DFT results

* the aqueous equilibrium [Ti(OH)4(H2O)2] + NH3 ⇌ [Ti(NH3)(OH)4(H2O)] + H2O: ωB97M-V/SMD//B3LYP-D4 with 12 explicit outer waters (remark: not checked against measurements, and ωB97M-V/SMD's mean absolute error on binding constants is 2.5 log units; a structure keeps a stray imaginary mode) logarithmic equilibrium constant log K at 25 °C 4.8, standard Gibbs free energy change for the reaction at 25 °C -27.6 kJ mol⁻¹